Calculated properties

Compound; Space group; Case; Theory; Remark; Hole eff. mass (directional harmonic avg.) [m0]; measured
hexagonal CaKCO3F; P-6m2; +1% (0001) biaxial strain; vdW-DF-cx; doubtful; 1.488; -
CdTe (cadmium telluride); -; P = 1 GPa; DFT-PBE; -; 0.148; CdTe (zincblende, F-43m) at ambient pressure: hole mass = 0.66 m_e (77 K)
Ba3MgNb2O9; P-3m1; -; DFT-PBEsol; doubtful; 1.203; -
hexagonal GaInO3; -; +1% (0001) biaxial strain; mBJ; -; 1.886; -
rhombohedral AlAuAsCl; R3m; -; DFT-PBE; -; 0.325; -
rhombohedral Zr5SiN8; R-3m; -; DFT-PBE; doubtful; 0.620; -
K2CuF4; P21/c; -; PBE+D3(BJ); doubtful; 6.293; -
monoclinic ordered AlP0.375As0.625; Pm; -1.2% axial strain in the [001] direction; MS2; -; 0.333; -
BaCaTi2O6; P4/mmm; -; DFT-PBEsol; doubtful; 1.154; -
tetragonal CdBa3P2O; P4/mmm; in the Ba3ZnP2O lattice; PBEsol+U; -; 0.277; -
HfGeTe4; Cmc21; -; DFT-PBE; -; 0.437; -
orthorhombic Ta2O5 (tantalum oxide); Cmmm; -; DFT-PBE; -; 2.232; -
MgGeN2; R-3m; -; DFT (LDA); -; 0.692; -
rhombohedral Nb2BiTaLi4O12; R3; [0001] axis strained by +3%, remaining dimensions unchanged; optB88-vdW; -; 2.183; -
tetragonal YNbO4 (yttrium niobium oxide); P-42_1m; -; DFT-PBEsol; -; 2.535; -
orthorhombic ordered Sn0.5Ge0.25Si0.25O2; Pmmm; -; DFT-PBE; -; 1.653; -